Computed values

When incorporated water (one molecule, as H2O or two hydroxyls) in InGaZnO₄ glass cooled at 270 K ps⁻¹ (charge 0, as two hydroxyls, with O bonded to Ga at 2.04 Å, In at 2.15 Å, In at 2.27 Å, and O bonded to Zn at 2.00 Å, In at 2.22 Å, In at 2.35 Å) is calculated with r²SCAN (remark: a learned potential made the glass), the highest harmonic wavenumber of the defect's atoms, with the host held is 2870 cm-1 and the mean Bader charge of that O is -1.30 e.
We ran r²SCAN on a substitutional fluorine impurity (F_O) in amorphous In-Ga-Zn-O of composition In:Ga:Zn = 1:3:6 (charge: +1, species: fluoride, F neighbors: Ga 2.00 Å, Zn 2.08 Å, Zn 2.28 Å) (remark: a learned potential made the glass) and found that its highest harmonic wavenumber of the defect's atoms, with the host held is 355 cm-1 and its Bader charge of that F is -0.80 e.
We ran r²SCAN on Cl on O's site in amorphous In-Ga-Zn oxide (In:Ga:Zn = 5:1:6) (charge +1, as a chloride ion, with Cl bonded to Ga at 2.27 Å, In at 2.46 Å) (remark: a learned potential made the glass) and found that its highest harmonic wavenumber of the defect's atoms, with the host held is 287 cm-1 and its Bader charge of that Cl is -0.62 e.
When amorphous In₂O₃ containing an Cl_i defect (charge -1, as a chloride ion, with Cl bonded to In at 2.67 Å, In at 2.73 Å, In at 2.75 Å, In at 2.77 Å, In at 2.90 Å) is calculated with r²SCAN (remark: a learned potential made the glass), the highest harmonic wavenumber of the defect's atoms, with the host held is 278 cm-1 and the Bader charge of that Cl is -0.69 e.
When a-Ga-Zn-O (Ga:Zn = 1:2) containing an O_i defect (charge -2, as an oxide ion, with O bonded to Ga at 1.84 Å, Zn at 1.87 Å, Zn at 1.97 Å) is calculated with r²SCAN (remark: a learned potential made the glass), the highest harmonic wavenumber of the defect's atoms, with the host held is 620 cm-1 and the Bader charge of that O is -1.25 e.
We ran r²SCAN on Cl on O's site in amorphous In-Ga-Zn oxide (In:Ga:Zn = 2:3:1) (charge -1, as a chloride ion, with two electrons trapped near it, with Cl bonded to Ga at 2.52 Å, In at 2.65 Å, In at 2.83 Å) (remark: a learned potential made the glass; in a larger cell the conduction band may take its electrons) and found that its highest harmonic wavenumber of the defect's atoms, with the host held is 232 cm-1 and its Bader charge of that Cl is -0.69 e.
We ran r²SCAN on a substitutional chlorine impurity (Cl_O) in amorphous In-Ga-Zn-O of composition In:Ga:Zn = 4:2:3 (charge -1, as a chloride ion, with two electrons trapped near it, with Cl bonded to Zn at 2.56 Å, In at 2.58 Å, Zn at 2.82 Å) (remark: a learned potential made the glass; the ion has left its site, so it's more like an interstitial near a neutral vacancy; in a larger cell the conduction band may take its electrons) and found that its highest harmonic wavenumber of the defect's atoms, with the host held is 223 cm-1 and its Bader charge of that Cl is -0.70 e.
We ran r²SCAN on one Cl atom replacing one O atom in amorphous In-Ga oxide (In:Ga atomic ratio 1:1) (charge +1, as a chloride ion, with Cl bonded to Ga at 2.32 Å, Ga at 2.67 Å, Ga at 2.67 Å, In at 2.97 Å) (remark: a learned potential made the glass) and found that its highest harmonic wavenumber of the defect's atoms, with the host held is 270 cm-1 and its Bader charge of that Cl is -0.67 e.
When a-In-Ga-O (In:Ga = 2:1) containing an Cl_i defect (charge -1, as a chloride ion, with Cl bonded to In at 2.51 Å, In at 2.53 Å) is calculated with r²SCAN (remark: a learned potential made the glass), the highest harmonic wavenumber of the defect's atoms, with the host held is 270 cm-1 and the Bader charge of that Cl is -0.63 e.
We ran r²SCAN on a-In-Zn-O (In:Zn = 5:1) containing an O_i defect (charge -2, as an oxide ion, with O bonded to In at 2.08 Å, In at 2.20 Å, In at 2.26 Å, In at 2.27 Å) (remark: a learned potential made the glass) and found that its highest harmonic wavenumber of the defect's atoms, with the host held is 529 cm-1 and its Bader charge of that O is -1.28 e.
When a substitutional chlorine impurity (Cl_O) in amorphous In-Ga-Zn-O of composition In:Ga:Zn = 1:2:1 (charge -1, as a chloride ion, with two electrons trapped near it, with Cl bonded to Zn at 2.34 Å, In at 2.55 Å, In at 2.70 Å, Ga at 2.70 Å) is calculated with r²SCAN (remark: a learned potential made the glass; in a larger cell the conduction band may take its electrons), the highest harmonic wavenumber of the defect's atoms, with the host held is 294 cm-1 and the Bader charge of that Cl is -0.69 e.
When F on O's site in amorphous In-Ga-Zn oxide (In:Ga:Zn = 3:1:1) (charge -1, as a fluoride ion, with two electrons trapped near it, with F bonded to In at 2.17 Å, Zn at 2.18 Å, In at 2.36 Å) is calculated with r²SCAN (remark: a learned potential made the glass; the ion has left its site, so it's more like an interstitial near a neutral vacancy; in a larger cell the conduction band may take its electrons), the highest harmonic wavenumber of the defect's atoms, with the host held is 373 cm-1 and the Bader charge of that F is -0.80 e.
We ran r²SCAN on interstitial O in amorphous In-Zn oxide (In:Zn = 1:1) (charge -2, as an oxide ion, with O bonded to In at 2.08 Å, In at 2.09 Å, In at 2.12 Å) (remark: a learned potential made the glass) and found that its highest harmonic wavenumber of the defect's atoms, with the host held is 599 cm-1 and its Bader charge of that O is -1.29 e.
When one F atom replacing one O atom in amorphous In-Zn oxide (In:Zn atomic ratio 1:2) (charge: +1, species: fluoride, F neighbors: Zn 2.10 Å, In 2.24 Å, In 2.41 Å) is calculated with r²SCAN (remark: a learned potential made the glass), the highest harmonic wavenumber of the defect's atoms, with the host held is 352 cm-1 and the Bader charge of that F is -0.81 e.
We ran r²SCAN on the nitrogen-on-oxygen substitutional defect in Ga₂O₃ (amorphous) (charge -1, as a nitride ion, with N bonded to Ga at 1.80 Å, Ga at 1.85 Å, Ga at 1.86 Å) (remark: a learned potential made the glass) and found that its highest harmonic wavenumber of the defect's atoms, with the host held is 778 cm-1 and its Bader charge of that N is -1.62 e.
We ran r²SCAN on N on O's site in amorphous In-Ga-Zn oxide (In:Ga:Zn = 1:1:2) (charge -1, as a nitride ion, with N bonded to Zn at 1.91 Å, Zn at 1.96 Å, Ga at 1.97 Å, In at 2.08 Å) (remark: a learned potential made the glass) and found that its highest harmonic wavenumber of the defect's atoms, with the host held is 694 cm-1 and its Bader charge of that N is -1.53 e.
When interstitial F in a non-crystalline In-Ga-Zn mixed oxide (In:Ga:Zn = 1:4:1 by moles of metal) (fluoride-type F with nearest neighbors Ga and In at 1.94 and 2.32 Å, defect in the -1 state) is calculated with r²SCAN (remark: a learned potential made the glass), the highest harmonic wavenumber of the defect's atoms, with the host held is 398 cm-1 and the Bader charge of that F is -0.81 e.
When a-Ga-Zn-O (Ga:Zn = 1:1) containing an F_i defect (charge state -1, fluoride ion, F–Zn bond lengths 1.96 and 2.09 Å) is calculated with r²SCAN (remark: a learned potential made the glass), the highest harmonic wavenumber of the defect's atoms, with the host held is 394 cm-1 and the Bader charge of that F is -0.80 e.
When one N atom replacing one O atom in amorphous In-Zn oxide (In:Zn atomic ratio 1:3) (charge -1, as a nitride ion, with N bonded to Zn at 1.93 Å, Zn at 1.96 Å, In at 2.11 Å, In at 2.19 Å) is calculated with r²SCAN (remark: a learned potential made the glass), the highest harmonic wavenumber of the defect's atoms, with the host held is 586 cm-1 and the Bader charge of that N is -1.52 e.
When one F atom replacing one O atom in amorphous In-Zn oxide (In:Zn atomic ratio 1:5) (charge +1, as a fluoride ion, with F bonded to Zn at 2.10 Å, In at 2.34 Å, Zn at 2.37 Å) is calculated with r²SCAN (remark: a learned potential made the glass), the highest harmonic wavenumber of the defect's atoms, with the host held is 256 cm-1 and the Bader charge of that F is -0.81 e.
When a-In-Ga-O (In:Ga = 3:1) containing an O_i defect (charge -2, as an oxide ion, with O bonded to Ga at 2.01 Å, Ga at 2.08 Å, In at 2.19 Å, In at 2.31 Å) is calculated with r²SCAN (remark: a learned potential made the glass), the highest harmonic wavenumber of the defect's atoms, with the host held is 476 cm-1 and the Bader charge of that O is -1.31 e.
When a-Ga-Zn-O (Ga:Zn = 1:5) containing an O_i defect (charge -2, as an oxide ion, with O bonded to Ga at 1.79 Å, Zn at 1.91 Å, Zn at 2.02 Å) is calculated with r²SCAN (remark: a learned potential made the glass), the highest harmonic wavenumber of the defect's atoms, with the host held is 676 cm-1 and the Bader charge of that O is -1.30 e.
We ran r²SCAN on interstitial O in a non-crystalline In-Ga-Zn mixed oxide (In:Ga:Zn = 3:1:2 by moles of metal) (charge -2, as an oxide ion, with O bonded to Zn at 1.95 Å, Zn at 2.16 Å, In at 2.18 Å, In at 2.30 Å) (remark: a learned potential made the glass) and found that its highest harmonic wavenumber of the defect's atoms, with the host held is 508 cm-1 and its Bader charge of that O is -1.29 e.
When Cl on O's site in amorphous In-Ga-Zn oxide (In:Ga:Zn = 2:1:1) (charge +1, as a chloride ion, with Cl bonded to In at 2.53 Å, In at 2.57 Å, In at 2.88 Å) is calculated with r²SCAN (remark: a learned potential made the glass), the highest harmonic wavenumber of the defect's atoms, with the host held is 255 cm-1 and the Bader charge of that Cl is -0.63 e.
When a substitutional nitrogen impurity (N_O) in amorphous In-Ga-Zn-O of composition In:Ga:Zn = 3:2:1 (charge -1, as a nitride ion, with N bonded to Ga at 1.88 Å, Zn at 1.97 Å, In at 2.13 Å, In at 2.16 Å) is calculated with r²SCAN (remark: a learned potential made the glass), the highest harmonic wavenumber of the defect's atoms, with the host held is 712 cm-1 and the Bader charge of that N is -1.56 e.
When one Cl atom replacing one O atom in amorphous In-Ga oxide (In:Ga atomic ratio 1:5) (charge +1, as a chloride ion, with Cl bonded to Ga at 2.33 Å, Ga at 2.36 Å, Ga at 2.62 Å) is calculated with r²SCAN (remark: a learned potential made the glass), the highest harmonic wavenumber of the defect's atoms, with the host held is 305 cm-1 and the Bader charge of that Cl is -0.61 e.
We ran r²SCAN on interstitial O in amorphous In-Zn oxide (In:Zn = 2:1) (charge -2, as an oxide ion, with O bonded to Zn at 1.97 Å, In at 2.12 Å, In at 2.16 Å, Zn at 2.26 Å) (remark: a learned potential made the glass) and found that its highest harmonic wavenumber of the defect's atoms, with the host held is 516 cm-1 and its Bader charge of that O is -1.27 e.
When one Cl atom replacing one O atom in amorphous Ga-Zn oxide (Ga:Zn atomic ratio 2:1) (charge -1, as a chloride ion, with two electrons trapped near it, with Cl bonded to Zn at 2.40 Å, Ga at 2.42 Å, Ga at 2.61 Å) is calculated with r²SCAN (remark: a learned potential made the glass), the highest harmonic wavenumber of the defect's atoms, with the host held is 274 cm-1 and the Bader charge of that Cl is -0.68 e.
When a substitutional fluorine impurity (F_O) in amorphous In-Ga-Zn-O of composition In:Ga:Zn = 1:3:2 (charge state +1, fluoride ion, F–In bond lengths 2.10 and 2.12 Å) is calculated with r²SCAN (remark: a learned potential made the glass), the highest harmonic wavenumber of the defect's atoms, with the host held is 453 cm-1 and the Bader charge of that F is -0.78 e.
We ran r²SCAN on a substitutional fluorine impurity (F_O) in amorphous In-Ga-Zn-O of composition In:Ga:Zn = 2:1:3 (charge -1, as a fluoride ion, with two electrons trapped near it, with F bonded to In at 2.15 Å, In at 2.22 Å, In at 2.45 Å) (remark: a learned potential made the glass; in a larger cell the conduction band may take its electrons) and found that its highest harmonic wavenumber of the defect's atoms, with the host held is 400 cm-1 and its Bader charge of that F is -0.81 e.
We ran r²SCAN on a-Ga-Zn-O (Ga:Zn = 5:1) containing an Cl_i defect (charge -1, as a chloride ion, with Cl bonded to Ga at 2.30 Å, Zn at 2.33 Å, Zn at 2.81 Å) (remark: a learned potential made the glass) and found that its highest harmonic wavenumber of the defect's atoms, with the host held is 276 cm-1 and its Bader charge of that Cl is -0.62 e.
We ran r²SCAN on a substitutional fluorine impurity (F_O) in amorphous In-Ga-Zn-O of composition In:Ga:Zn = 2:1:2 (charge +1, as a fluoride ion, with F bonded to In at 2.15 Å, Zn at 2.21 Å, In at 2.32 Å, In at 2.58 Å) (remark: a learned potential made the glass) and found that its highest harmonic wavenumber of the defect's atoms, with the host held is 363 cm-1 and its Bader charge of that F is -0.81 e.